Task: estimate the r²SCAN result for NiPd11Tl4H3 in Pmmm.
Answer: net spin moment 0.00 Bohr magnetons per atom

Task: estimate the HSE result for yttrium copper oxide (Y2CuO4) in Cmce, no. 64.
Answer: HSE06 mean altermagnetic band splitting 0.013 eV

Q: What does r²SCAN give for indium oxide (In3O4) in Fd-3m, no. 227?
A: The heat of formation is -1.65 eV/atom.

Q: What does r²SCAN give for silver scandium molybdenum oxide (AgScMoO5) in P-4, no. 81?
A: The heat of formation is -2.25 eV/atom.

Q: What does r2SCAN+U, by a search for non-collinear orders give for rubidium iron oxide (RbFe3O5) in Fm-3, no. 202?
A: The net magnetisation with non-collinear spins allowed is 0.00 μB per formula unit.

Task: estimate the r2SCAN+U result for manganese iron fluoride (MnFe3F10) in P1, no. 1.
Answer: net spin moment 0.00 Bohr magnetons per atom

Q: What does r²SCAN give for Ti4MoNi3 intermetallic in Cmmm, no. 65?
A: The atomic volume is 13.9 Å^3/atom.

Q: What does r²SCAN give for CoNiSn intermetallic in P63/mmc, no. 194?
A: The maximum local moment m_max is 1.66 Bohr magnetons, the volume magnetization μ0M is 0.00 T, the abs((N_↑ − N_↓)/(N_↑ + N_↓)) at EF is 0.00 % and the magnetic energy difference ΔE = E_other − EFM (lowest-energy other order) is -54 meV per magnetic atom.

Q: What does PBEsol+DMFT at 600 K with a fixed double counting, paramagnetic give for molybdenum manganese carbide (MoMn2C) in Pnma, no. 62 (double counting: fixed, bands: pbesol, kelvin: 600)?
A: The DMFT spectral gap in the paramagnetic state is 0.0 eV, the m*/m_DFT from DMFT is 1.90, the Sommerfeld coefficient γ per formula unit from DMFT is 16.1 mJ/(mol K²), the largest long-lived local moment along one axis in paramagnetic DMFT is 0.80 Bohr magnetons and the largest DMFT instantaneous local moment m_inst along the spin quantisation axis is 2.19 Bohr magnetons.

Task: estimate the HSE result for Bi3RuO7 in C2221.
Answer: calculated minimum direct energy gap 1.10 eV

Task: estimate the r2SCAN+DMFT at 600 K with a fixed double counting, paramagnetic result for CrFe7Be15Si in R3m (double counting: fixed, bands: r2scan, kelvin: 600).
Answer: DMFT spectral gap in the paramagnetic state 0.0 eV, largest long-lived local moment along one axis in paramagnetic DMFT 0.90 Bohr magnetons and largest DMFT instantaneous local moment m_inst along the spin quantisation axis 2.15 Bohr magnetons

Task: estimate the r2SCAN+rVV10 result for zinc indium chromium sulfide (Zn2InCrS5) in P3m1, no. 156.
Answer: calculated minimum direct energy gap 1.48 eV

Task: estimate the r²SCAN result for V2Mn intermetallic in I4/mmm, no. 139.
Answer: K0 84 GPa

Task: estimate the r²SCAN result for a (061) slab of lanthanum cobalt silicide (LaCoSi2) in Cmcm, no. 63.
Answer: surface energy per unit area 1.39 J/m^2

Task: estimate the r2SCAN+rVV10 result for cobalt titanium sulfide (Co3TiS5) in P-6m2, no. 187.
Answer: density ρ 4.14 g/cm^3, signed distance to the hull of all other phases (positive above) 194 meV/atom, E_coh 4.59 eV/atom and density of states at the Fermi energy 0.41 per eV per atom

Q: What does r²SCAN give for YFe8Al4 in I4/mmm?
A: The maximum local moment m_max is 2.84 Bohr magnetons, the volume magnetization μ0M is 1.21 T, the abs((N_↑ − N_↓)/(N_↑ + N_↓)) at EF is 26 % and the magnetic energy difference ΔE = E_other − EFM (lowest-energy other order) is 84 meV per magnetic atom.

Task: estimate the r²SCAN result for rubidium neodymium tantalum oxide (RbNdTa2O6) in Pmma, no. 51 (remark: 4f moments left out).
Answer: net spin moment 0.00 Bohr magnetons per atom

Task: estimate the r²SCAN result for calcium gallium arsenide (Ca4Ga5As) in P21/m, no. 11.
Answer: heat of formation -0.76 eV/atom

Q: What does r2SCAN+rVV10 give for PdCu2Bi intermetallic in Pmmn, no. 59?
A: The density ρ is 11.25 g/cm^3, the signed distance to the hull of all other phases (positive above) is 154 meV/atom, the E_coh is 3.81 eV/atom and the density of states at the Fermi energy is 0.30 per eV per atom.

Task: estimate the r2SCAN+U result for barium iron chromium oxide (Ba2FeCrO5) in Imma, no. 74.
Answer: net spin moment 0.00 Bohr magnetons per atom

Q: What does r²SCAN give for AuRuO2 in C2/m?
A: The atomic volume is 12.5 Å^3/atom.

Q: What does r²SCAN give for barium copper gallium phosphide (BaCuGaP2) in I-4m2, no. 119?
A: The heat of formation is -0.71 eV/atom.

Q: What does r2SCAN+rVV10 give for a (201) slab of molybdenum manganese boride (Mo2MnB2) in P4/mbm, no. 127?
A: The surface energy per unit area is 3.36 J/m^2.

Q: What does r²SCAN give for a (111) slab of vanadium manganese carbide (VMn7C) in P4/mmm, no. 123?
A: The E_vac − EF is 4.16 eV.